Computed values

LiGaSiO4 [#146] was studied in DFT-r2SCAN (remark: signs depend on the cell's orientation), where its e11 coefficient equals 0.01 C/m², its e14 coefficient equals 0.00 C/m², its e15 coefficient equals -0.03 C/m², its e22 coefficient equals 0.03 C/m², its e31 coefficient equals -0.02 C/m² and its e33 coefficient equals 0.11 C/m².

TiVO4 [#8] was studied in r²SCAN+U and HSE06 (remark: signs depend on the cell's orientation), where its e11 coefficient equals 0.17 C/m², its e12 coefficient equals -0.43 C/m², its e13 coefficient equals -0.12 C/m², its e15 coefficient equals -0.11 C/m², its e24 coefficient equals -0.23 C/m² and its e26 coefficient equals -0.64 C/m².

Within r²SCAN+rVV10 and r²SCAN, AgGaTeSe [Cc] (remark: signs depend on the cell's orientation) is found to have an e31 coefficient of 0.05 C/m², an e32 coefficient of -0.03 C/m², an e33 coefficient of 0.00 C/m² and an e35 coefficient of 0.05 C/m².

MgGe(SO4)3 [R3c] was studied in DFT-r2SCAN (remark: signs depend on the cell's orientation), where its e15 coefficient equals -0.19 C/m², its e22 coefficient equals 0.09 C/m², its e31 coefficient equals -0.01 C/m² and its e33 coefficient equals 0.02 C/m².

Within DFT-r2SCAN, La3Y5O12 [#1] (remark: signs depend on the cell's orientation) is found to have an e31 coefficient of 0.04 C/m², an e32 coefficient of 0.02 C/m², an e33 coefficient of 0.07 C/m², an e34 coefficient of 0.08 C/m², an e35 coefficient of 0.05 C/m² and an e36 coefficient of 0.02 C/m².

SrCaGa4O8 [Imm2] was studied in DFT-r2SCAN (remark: signs depend on the cell's orientation), where its e15 coefficient equals -0.01 C/m², its e24 coefficient equals -0.61 C/m², its e31 coefficient equals 0.11 C/m², its e32 coefficient equals 0.31 C/m² and its e33 coefficient equals -1.35 C/m².

Within DFT-r2SCAN, Al10Si2O19 [#6] (remark: signs depend on the cell's orientation) is found to have an e11 coefficient of 0.01 C/m², an e12 coefficient of -0.02 C/m², an e13 coefficient of 0.03 C/m², an e15 coefficient of -0.02 C/m², an e24 coefficient of 0.21 C/m² and an e26 coefficient of -0.06 C/m².

Within DFT-r2SCAN, Lu3Y13O24 [P1] (remark: signs depend on the cell's orientation) is found to have an e31 coefficient of 0.01 C/m², an e32 coefficient of 0.01 C/m², an e33 coefficient of 0.02 C/m², an e34 coefficient of 0.00 C/m², an e35 coefficient of 0.00 C/m² and an e36 coefficient of 0.01 C/m².